Computed values

fluorinated α-Al2O3(0001) with 15.3×10¹⁴ F/cm², reaction Al* + F* + SiH4(g) → AlH* + SiH3F(g) at a top Al atom (originally bonded to 3 O and 3 F), lateral cell area of 1.37 nm² by r2SCAN+rVV10 (remark: not checked against measurements) → reaction energy of ligand uptake 1.05 eV
β-ZrF4(100), reaction Zr* + NH3(g) → Zr(NH3)* at a top Zr atom (originally bonded to 6 F), 1.54 nm² cell by rev-vdW-DF2//r2SCAN+rVV10 (remark: not checked against measurements) → reaction energy of ligand uptake -1.41 eV
amorphous-phase HfO2, θ(F) = 6.7 nm⁻², reaction Hf(NMe2)2* + F* + HNMe2(g) → Hf(NMe2)3* + HF(g) at a top Hf atom (originally bonded to 5 F and 1 O), lateral cell area of 1.19 nm² by RPBE//r2SCAN+rVV10 (remark: not checked against measurements; one patch of a glass that a learned potential made; the surface is metastable, as it has a lower form) → reaction energy of ligand uptake 1.76 eV
α-AlF3 (11-20) surface, reaction Al(CH3)* + F* + CH4(g) → Al(CH3)2* + HF(g) at a top Al atom (originally bonded to 5 F), lateral cell area of 1.39 nm² by RPBE//r2SCAN+rVV10 (remark: not checked against measurements; a state may be metastable) → reaction energy of ligand uptake 3.19 eV
HfF4 (100) surface, reaction Hf(NMe2)* + F* + Ga(NMe2)3(g) → Hf(NMe2)2* + GaF(NMe2)2(g) at a top Hf atom (originally bonded to 6 F), lateral cell area of 1.52 nm² by RPBE//r2SCAN+rVV10 (remark: not checked against measurements; a state may be metastable) → reaction energy of ligand uptake 0.86 eV
amorphous form of HfF4, reaction Hf(C2H5)* + F* + C2H6(g) → Hf(C2H5)2* + HF(g) at a top Hf atom (originally bonded to 6 F), lateral cell area of 1.39 nm² by ωB97M-V//r2SCAN+rVV10 (remark: not checked against measurements; one site of one small amorphous model) → reaction energy of ligand uptake 2.31 eV
SnF4 (001) surface, reaction Sn* + F* + Hhfac(g) → Sn(hfac)* + HF(g) at a top Sn atom (originally bonded to 6 F), lateral cell area of 1.65 nm² by RPBE//r2SCAN+rVV10 (remark: not checked against measurements) → reaction energy of ligand uptake 1.02 eV
clean In2O3(111) surface of the bixbyite phase, reaction In* + CH3COOH(g) → In(CH3COO)* + H* (on O) at a top In atom (originally bonded to 5 O), lateral cell area of 1.78 nm² by RPBE//r2SCAN+rVV10 (remark: not checked against measurements; a state may be metastable) → reaction energy of ligand uptake -1.01 eV
F-covered monoclinic HfO2(-111), 18.3 F atoms/nm², reaction Hf(acac)* + F* + Sn(acac)2(g) → Hf(acac)2* + SnF(acac)(g) at a top Hf atom (originally bonded to already come out onto the surface, 6.3 Å from its site, and has 6 F), reconstructed surface, 1.31 nm² cell by RPBE//r2SCAN+rVV10 (remark: not checked against measurements; the surface has many rebuilt forms, and lower ones may exist; the surface is metastable, as it has a lower form) → reaction energy of ligand uptake -0.30 eV
amorphous form of AlOF, reaction AlI* + F* + SiI4(g) → AlI2* + SiFI3(g) at a top Al atom (originally bonded to 4 F and 2 O), reconstructed surface, 1.39 nm² cell by r2SCAN+rVV10 (remark: not checked against measurements; a state may be metastable; one site of one small amorphous model) → reaction energy of ligand uptake 0.22 eV
clean monoclinic ZrO2(-111) surface, reaction Zr* + H(Me2amd)(g) → Zr(Me2amd)* + H* (on O) (Me2amd = N,N'-dimethylacetamidinate) at a top Zr atom (originally bonded to 6 O), lateral cell area of 1.33 nm² by rev-vdW-DF2//r2SCAN+rVV10 (remark: not checked against measurements) → reaction energy of ligand uptake -1.75 eV